DFT results

BaSrAlNbO<sub>6</sub> (#216); PET-OMAD-S (machine-learned potential) (remark: doubtful: the cell and its end members may not have kept one structure); ΔE<sub>mix</sub> vs. Fm-3m Sr<sub>2</sub>AlNbO<sub>6</sub> and Fm-3m Ba<sub>2</sub>AlNbO<sub>6</sub> 7.088 meV atom⁻¹